Computed values

Formula	Space group	Theory	Remark	Conduction-band effective mass [m0]
Ga4Te3SSe2	Cm	r²SCAN	-	0.38
Pb$_2$Cd$_2$S$_3$Se	R-3m, no. 166	AK13	-	0.25
Pb5S4Se	C2/m	mTASK	doubtful	0.21
LiAlSe2	I4/mcm	mTASK	-	0.47
CsKCa2As2	P4mm	r²SCAN	-	0.27
NaIn2GaBr4	P2/m	r²SCAN	-	0.31
KZn2BS3Cl2	R32	r²SCAN+D3(BJ)-ATM	-	1.60
YScN$_2$ (yttrium scandium nitride)	R3m, no. 160	r²SCAN	-	0.22
In$_2$SnO$_5$ (indium tin oxide)	Cmcm, no. 63	HSE06	-	0.24
ordered ZnS$_{0.2}$Te$_{0.8}$	I-4, no. 82	PBEsol	-	0.10
ordered PbSe$_{0.2}$Te$_{0.8}$	R3m, no. 160	PBEsol	doubtful: the gap is so narrow that the bands may be inverted	0.32
Al$_3$PAsSb	C222$_1$, no. 20	r²SCAN	doubtful	0.31